Calculated properties

Im-3m Li(110) on Cmc21 Si2N2O(110) / r2SCAN+rVV10 with HSE06 band edges (remark: this method failed a lab check: a barrier's change between two metals on one substrate) / n-type SBH 2.49 eV / p-type SBH 4.16 eV
Li on Ga2AsP(110) / r2SCAN with HSE06 band edges (remark: this method failed a lab check: a barrier's change between two contacts on one III–V crystal; this method failed a lab check: a barrier's change between two nitrides or other such compounds on Si or Ge) / n-type SBH 0.258 eV / p-type SBH 1.55 eV
MnPd(001) on an antimony selenide (101) substrate, fit 2 / r2SCAN+rVV10 with HSE06 band edges (remark: this method failed a lab check: a barrier's change between two metals on one substrate) / n-type SBH 0.511 eV / p-type SBH 0.830 eV
palladium(001) deposited on orthorhombic perovskite-structured lanthanum gallate (010) / r2SCAN+rVV10 with HSE06 band edges / n-type SBH 3.44 eV
aluminum(100) on a sodium chloride (100) substrate / r2SCAN+rVV10 with HSE06 band edges (remark: this method failed a lab check: a barrier's change between two metals on one substrate) / n-type SBH 2.70 eV / p-type SBH 3.98 eV
Pm-3n Nb3Ge(111) on C2/m In2Si2O7(010) / r2SCAN+rVV10 with HSE06 band edges (remark: this method failed a lab check: a barrier's change between two metals on one substrate) / n-type SBH 1.26 eV / p-type SBH 3.52 eV
chromium(110) deposited on antifluorite-structured sodium oxide (111) / r2SCAN+rVV10 with HSE06 band edges / n-type SBH 2.42 eV
rhodium(111) on a titanium trisulfide (001) substrate / r2SCAN+rVV10 with HSE06 band edges (remark: this method failed a lab check: a barrier's change between two metals on one substrate) / n-type SBH 0.259 eV / p-type SBH 0.827 eV
pentamolybdenum trisilicide (110) on a cubic carbon(110) substrate / r2SCAN+rVV10 with HSE06 band edges (remark: this method failed a lab check: a barrier's change between two metals on one substrate) / n-type SBH 4.20 eV / p-type SBH 1.10 eV
Fddd TiSi2(111) on C2/m Al2O3(100) / r2SCAN+rVV10 with HSE06 band edges (remark: this method failed a lab check: a barrier's change between two metals on one substrate) / n-type SBH 2.94 eV / p-type SBH 3.70 eV
Fm-3m YP(100) on R-3m KLaTe2(11-20), fit 2 / r2SCAN+rVV10 with HSE06 band edges (remark: this method failed a lab check: a barrier's change between two metals on one substrate) / n-type SBH 1.02 eV / p-type SBH 0.941 eV
tin(100) deposited on alumina(0001) (corundum type) / r2SCAN+rVV10 with HSE06 band edges / n-type SBH 4.75 eV
zinc(0001) on a rubidium selenide (111) substrate / r2SCAN+rVV10 with HSE06 band edges (remark: this method failed a lab check: a barrier's change between two metals on one substrate) / n-type SBH 0.602 eV / p-type SBH 2.03 eV
1L-MoTe2/tin(101) interface / r2SCAN+rVV10 with HSE06 band edges (remark: this method failed a lab check: a barrier's change between two contacts, against spectra) / n-type SBH 0.517 eV / p-type SBH 0.859 eV
gold(111) on a lanthanum zirconate (110) substrate / r2SCAN+rVV10 with HSE06 band edges (remark: this method failed a lab check: a barrier's change between two metals on one substrate) / n-type SBH 2.73 eV / p-type SBH 2.81 eV
platinum silicide (011) on a barium zincate (10-10) substrate / r2SCAN+rVV10 with HSE06 band edges (remark: this method failed a lab check: a barrier's change between two metals on one substrate) / n-type SBH 0.623 eV / p-type SBH 3.36 eV
gold(100) on a ruthenium ditelluride (100) substrate / r2SCAN+rVV10 with HSE06 band edges (remark: this method failed a lab check: a barrier's change between two metals on one substrate) / n-type SBH -0.313 eV / p-type SBH 1.01 eV
ZrGe2 on CdS(000-1) / r2SCAN with HSE06 band edges (remark: this method failed a lab check: a barrier's change between two contacts on one III–V crystal; this method failed a lab check: a barrier's change between two nitrides or other such compounds on Si or Ge) / n-type SBH 0.340 eV / p-type SBH 1.82 eV
V2B3(010) on a zinc gallate (100) substrate / r2SCAN+rVV10 with HSE06 band edges (remark: this method failed a lab check: a barrier's change between two metals on one substrate) / n-type SBH 1.54 eV / p-type SBH 2.88 eV
1L-WSSe (S side down)/1T-TaS2 interface / r2SCAN+rVV10 with HSE06 band edges (remark: this method failed a lab check: a barrier's change between two contacts, against spectra) / n-type SBH 1.14 eV / p-type SBH 0.788 eV
Pm-3m NiAl(110) on Fm-3m Li2Te(110), fit 3 / r2SCAN+rVV10 with HSE06 band edges (remark: this method failed a lab check: a barrier's change between two metals on one substrate) / n-type SBH 1.07 eV / p-type SBH 1.85 eV
manganese arsenide (10-10) on a gallium arsenide (100) substrate / r2SCAN+rVV10 with HSE06 band edges (remark: this method failed a lab check: a barrier's change between two metals on one substrate) / n-type SBH 0.990 eV / p-type SBH 0.316 eV
titanium nitride (100) on a silicon carbide (110) (F-43m) substrate / r2SCAN+rVV10 with HSE06 band edges (remark: this method failed a lab check: a barrier's change between two metals on one substrate) / n-type SBH 0.528 eV / p-type SBH 1.70 eV
Pm-3m YMg(100) on Fm-3m SrO(100), fit 2 / r2SCAN+rVV10 with HSE06 band edges (remark: this method failed a lab check: a barrier's change between two metals on one substrate) / n-type SBH 0.359 eV / p-type SBH 4.42 eV
silver(111) deposited on rhombohedral oxyfluoride-structured yttrium oxyfluoride (0001) / r2SCAN+rVV10 with HSE06 band edges / n-type SBH 3.14 eV
Pm-3m TmAu(110) on P-4m2 InGaAs2(100) [zincblende (110)] / r2SCAN+rVV10 with HSE06 band edges (remark: this method failed a lab check: a barrier's change between two metals on one substrate; 4f levels left out) / n-type SBH -0.0344 eV / p-type SBH 0.593 eV
ytterbium/AlGaSb2(110) / r2SCAN with HSE06 band edges (remark: this method failed a lab check: a barrier's change between two contacts on one III–V crystal; this method failed a lab check: a barrier's change between two nitrides or other such compounds on Si or Ge) / n-type SBH 0.332 eV / p-type SBH 0.516 eV
platinum digermanide (110) on a lanthanum phosphide (100) substrate / r2SCAN+rVV10 with HSE06 band edges (remark: this method failed a lab check: a barrier's change between two metals on one substrate) / n-type SBH -0.353 eV / p-type SBH 0.427 eV
scandium monogermanide (001) on a Ba3In2O6(001) substrate / r2SCAN+rVV10 with HSE06 band edges (remark: this method failed a lab check: a barrier's change between two metals on one substrate) / n-type SBH -0.439 eV / p-type SBH 2.56 eV
Pt(111) on NaTaO3(001) (orthorhombic perovskite structure) / r2SCAN+rVV10 with HSE06 band edges / n-type SBH 0.908 eV
AuZn(110) on a CdZnTe2(100) [zincblende (110)] substrate / r2SCAN+rVV10 with HSE06 band edges (remark: this method failed a lab check: a barrier's change between two metals on one substrate) / n-type SBH 0.822 eV / p-type SBH 0.708 eV
1L-SnS/zirconium nitride (100) interface / r2SCAN+rVV10 with HSE06 band edges (remark: this method failed a lab check: a barrier's change between two contacts, against spectra) / n-type SBH 0.186 eV / p-type SBH 1.95 eV